Calculated properties

We ran rVV10 on InGaSSe (space group P-6m2) and found that its volume is 26.6 Å3/atom. We ran DFT-PBE on Mg3ZnSi2O8 (space group R-3m) (+2.4% biaxial strain in the (0001) plane) and found that its volume is 10.1 Å3/atom.